Computed values

PET-OMat-S (machine-learned potential) gives monoclinic ordered PtGe$_{0.5}$Si$_{0.5}$ (P2$_1$/m, No. 11) a shear modulus (Hill average) of 50.21 GPa, a Young's modulus (Hill average) of 135.9 GPa and a highest zone-centre vibration of the computed cell of 375.1 cm⁻¹.
PBEsol gives the (001) facet of tetragonal Sr$_2$CuO$_4$ (I4/mmm, No. 139) (6.1 Å thick layer) a density of states within about 0.2 eV of the Fermi level of 0.640 states/eV per atom.
PBE predicts that substitutional tellurium on the arsenic site (Te$_\text{As}$) (next to 4 B) in trigonal GaBAs$_2$ (P3m1, No. 156) (doped with 25% tellurium) has a lattice constant a of 3.892 Å, a lattice constant c of 12.36 Å, a mean distance from the doped site to its 4 nearest neighbours of 2.324 Å and a change in volume per atom of 8.250 %.
LDA gives Al substituting for C in Si2CO6 (C2) (1 in 4) (remark: doubtful) a net spin moment of the cell of 0.926 μB.
PBE predicts that the (100) surface of RhGe (Pnma) (8.6 Å film) has a surface energy of 1.9 J/m2.
r2SCAN+D3(BJ) predicts that CsRbLiInCl6 (F-43m) has a volume of 26 Å³/atom.
LDA gives a freestanding sheet of hexagonal ordered GaSe$_{0.5}$S$_{0.5}$ (P6$_3$mc, No. 186) (4-layer-thick film) (remark: doubtful) an electron affinity of 3.8 eV.
r2SCAN predicts that substitutional nitrogen on the sulfur site (N$_\text{S}$) in rhombohedral ordered Li$_2$S$_{0.5}$Se$_{0.5}$ (R$\bar{3}$m, No. 166) (1 out of 4) has a net spin moment of the cell of 1 μB and a largest spin moment on one atom of 0.280 μB.
PBEsol predicts that trigonal ordered AlAs$_{0.5}$Sb$_{0.5}$ (P3m1, No. 156) has a lattice constant a of 4.176 Å, a lattice constant c of 6.889 Å, a density of 4.000 g/cm³, a mean distance to the nearest neighbour of 2.520 Å and a shortest distance between two atoms of 2.473 Å.
PBE gives the neutral indium vacancy (V$_\text{In}$) (site 1 of 3) in monoclinic In$_3$GaAl$_2$N$_6$ (Cm, No. 8) (relative to the pure elements, supercell of 36 atoms) a defect formation energy of 5.9 eV.
PBEsol predicts that the (001) facet of beta-cobalt metal (8.7 Å thick layer) has a net moment of 1.7 μB/atom.
PBEsol gives the (010) surface of β-AuSe (C2/m) (3.7 Å film) a density of states within about 0.2 eV of the Fermi level of 0.215 states/eV per atom.
PBE predicts that monoclinic LiAg$_3$Se$_2$ (C2/m, No. 12) (remark: doubtful: it includes the strain energy of another functional's geometry) has an energy of formation of -0.3 eV/atom.
LDA gives the (100) facet of γ-TaNO (12.4 Å thick layer) (remark: doubtful: it includes the strain energy of another functional's geometry) a surface energy of 1.2 J/m2.
PBEsol predicts that the (110) facet of cubic Heusler Mn$_3$Ga (6.0 Å thick layer) (remark: not the ground state; doubtful) has a net moment of 0.7 μB/atom.
PBEsol predicts that the (100) facet of orthorhombic CuTiGe (Cmcm, No. 63) (5.6 Å thick layer) has a density of states within about 0.2 eV of the Fermi level of 0.822 states/eV per atom.
revPBE predicts that elpasolite Cs$_2$NaScF$_6$ has an energy of formation of -3.2 eV/atom.
PBEsol predicts that substitutional zinc on the silicon site (Zn$_\text{Si}$) (site 3 of 5) in orthorhombic ordered WGe$_{0.25}$Si$_{1.75}$ (Amm2, No. 38) (1 out of 14) (remark: doubtful: it includes the strain energy of another functional's geometry) has a substitution energy of 0.8 eV.
PBEsol predicts that orthorhombic ordered In$_{0.5}$Ga$_{0.5}$Se$_{0.75}$S$_{0.25}$ (Fmm2, No. 42) has a volume of 24 Å³/atom.
r2SCAN gives the (110) facet of zinc blende gallium mononitride (4.9 Å thick layer) an electron affinity of 4.1 eV. Experimentally, GaN (wurtzite, P63mc) has an electron affinity of 4.2 eV.
r2SCAN gives substitutional lithium on the beryllium site (Li$_\text{Be}$) in trigonal BeCdHgSe$_3$ (P3m1, No. 156) (1 out of 4) a lattice constant c of 10.27 Å, a mean distance from the doped site to its 4 nearest neighbours of 2.605 Å and a change in volume per atom of 3.244 %.
PBEsol gives the (001) facet of orthorhombic BiSeCl (bismuth selenide chloride) (Pnma, No. 62) (15.0 Å thick layer) an electron affinity of 4.3 eV.
PBE predicts that the (100) surface of CoNi4Si10 (C2/m) (11.0 Å film) has a mean distance to the nearest neighbour of 2.309 Å, a distance between the film's outermost nuclei of 9.833 Å and a shortest distance between two atoms of 2.268 Å.
MACE-MPA-0 (machine-learned potential) gives the (100) facet of orthorhombic Cs$_2$LiVS$_4$ (Fddd, No. 70) (5.8 Å thick layer) a surface energy of 0.7 J/m2.
PBEsol gives substitutional gallium on the tin site (Ga$_\text{Sn}$) in orthorhombic Sr$_2$SnS$_4$ (Ama2, No. 40) (1 out of 4) a substitution energy of 0.7 eV.
r2SCAN gives the (10-10) surface of NiCuSb2 (P-3m1) (10.5 Å film) a surface energy of 0.7 J/m2.
PW91 gives the neutral potassium vacancy (V$_\text{K}$) in orthorhombic KNa$_2$AuO$_2$ (Pnnm, No. 58) (relative to the pure elements, supercell of 24 atoms) a defect formation energy of 2.8 eV.
RPBE predicts that trigonal KPtS$_6$I (P312, No. 149) (remark: doubtful: the average over energy may be far from the value at the Fermi level itself, and can even change the other way) has a density of states within about 0.2 eV of the Fermi level of 1.333 states/eV per atom.
PBEsol predicts that cubic perovskite SrNbO$_3$ has a lattice constant a of 4.015 Å, a density of 5.863 g/cm³, a mean distance to the nearest neighbour of 2.174 Å and a mean distance from Nb to its 6 nearest neighbours of 2.007 Å. Experiment gives it a = 4.023 Å (cubic perovskite).
PBE predicts that CdAlCrS4 (Imma) has an energy of formation of -0.9 eV/atom.
PBEsol gives the (001) facet of orthorhombic Hf$_2$TiN$_3$ (Immm, No. 71) (14.0 Å thick layer) a density of states within about 0.2 eV of the Fermi level of 0.492 states/eV per atom.
rev-vdW-DF2 gives InGa5Te6 (Cm) an energy of formation of -0.3 eV/atom.